Computed values

formula & space group & system & theory & remark & surface energy per unit area [J m⁻²] & experiment \\
\hline
W2MoSi6 & Immm & (001) surface, 4.8 Å film & LDA & doubtful: it includes the strain energy of another functional's geometry & 3.12 & - \\
HfThSi$_{2}$O$_{8}$ & I$\bar{4}$m2 & (100) surface, 10.3 Å thin film & r²SCAN+rVV10 & - & 1.05 & - \\
LaSb$_{2}$ (lanthanum diantimonide) & Cmce & (110) surface, 4.5 Å thin film & PBEsol & doubtful: it includes the strain energy of another functional's geometry & 0.55 & - \\
CoPd & P$\bar{6}$m2 & (11$\bar{2}$0) surface, 5.3 Å thin film & MEAM (force field) & - & 2.05 & - \\
Ta3Mo2 & Fmmm & (010) surface, 4.6 Å film & BLYP & doubtful: it includes the strain energy of another functional's geometry & 2.09 & - \\
NaCl-type lithium iodide & - & (110) surface, 6.4 Å thin film & PBE & - & 0.21 & - \\
PtPdSi2 & P21/m & (010) surface, 3.6 Å film & PBEsol & - & 1.44 & - \\
PtPdSi & P$\bar{6}$2m & (10$\bar{1}$0) surface, 22.2 Å thin film & PET-OMAD-S (machine-learned potential) & - & 1.82 & - \\
BaAg$_{2}$SnSe$_{4}$ & I222 & (010) surface, 11.6 Å thin film & r²SCAN+rVV10 & doubtful: it includes the strain energy of another functional's geometry & 0.38 & - \\
PbSiGe$_{2}$ & R3m & (11$\bar{2}$0) surface, 6.2 Å thin film & PET-MAD-S 1.6 (machine-learned potential) & - & 0.74 & - \\
Cu3Al & Pmmn & (001) surface, 13.7 Å film & EAM (force field) & - & 1.35 & - \\
AgCrS$_{2}$ (silver chromium disulfide) & R3m & (11$\bar{2}$0) surface, 6.9 Å thin film & PBEsol & - & 0.73 & - \\
ZrN & P63/mmc & (10-10) surface, 5.5 Å film & PET-OMAD-S (machine-learned potential) & - & 1.71 & - \\
FeSi-type cobalt monosilicide & - & (001) surface, 6.6 Å thin film & r²SCAN & - & 2.09 & - \\
half-Heusler lithium zinc nitride & - & (110) surface, 10.3 Å thin film & PBE & doubtful: it includes the strain energy of another functional's geometry & 0.97 & - \\
alpha-quartz GeO2 & P3221 & (0001) surface, 5.6 Å film & rigid-ion Morse (force field) & - & 2.29 & - \\
galena (lead monosulfide) & - & (110) surface, 6.4 Å thin film & PET-OMat-S (machine-learned potential) & - & 0.58 & - \\
TiIrO$_{4}$ & Cmmm & (010) surface, 9.8 Å thin film & MACE-MPA-0 (machine-learned potential) & - & 0.60 & - \\
Co$_{2}$NiSi$_{6}$ & P$\bar{3}$m1 & (11$\bar{2}$0) surface, 7.6 Å thin film & PET-OMat-S (machine-learned potential) & - & 1.53 & - \\
α′-CoFe & - & (110) surface, 12.1 Å thin film & revPBE & doubtful: it includes the strain energy of another functional's geometry & 2.44 & - \\
Zn$_{5}$S$_{3}$SeTe & Imm2 & (010) surface, 3.9 Å thin film & r²SCAN & - & 0.35 & - \\
Ag & Fm-3m & (111) surface, 7.2 Å film & PBE & - & 0.77 & Ag (Fm-3m): mean surface energy 1.12 J/m² (polycrystal) \\
LaMnSi & P4/nmm & (100) surface, 10.0 Å thin film & MACE-MPA-0 (machine-learned potential) & - & 0.96 & - \\
RbSbF$_{6}$ (rubidium hexafluoroantimonate) & R$\bar{3}$ & (11$\bar{2}$0) surface, 3.9 Å thin film & r²SCAN & - & 0.13 & - \\
VFeCoSi & F-43m & (110) surface, 6.0 Å film & SevenNet-0 (machine-learned potential) & - & 1.72 & - \\
CoZrP$_{2}$ & P4/nmm & (100) surface, 5.4 Å thin film & PBE & - & 1.63 & - \\
Ti$_{6}$C$_{5}$N & C2/m & (010) surface, 13.5 Å thin film & LDA & - & 4.27 & - \\
WMoGeSi$_{3}$ & Amm2 & (010) surface, 9.2 Å thin film & r²SCAN & - & 2.21 & - \\
rock-salt lutetium monosulfide & Fm$\bar{3}$m & (001) surface, 21.2 Å thin film & SevenNet-l3i5 (machine-learned potential) & - & 0.52 & - \\
alpha-zirconium & P6$_{3}$/mmc & (11$\bar{2}$0) surface, 4.8 Å thin film & r²SCAN+rVV10 & doubtful: it includes the strain energy of another functional's geometry & 1.93 & Zr (α (hcp), P63/mmc): mean surface energy 1.9 J/m² \\
Ag2Se & Cmcm & (100) surface, 4.5 Å film & MACE-MPA-0 (machine-learned potential) & - & 0.23 & - \\
wurtzite zinc monosulfide & P6$_{3}$mc & (10$\bar{1}$0) surface, 9.8 Å thin film & PBEsol & - & 0.48 & - \\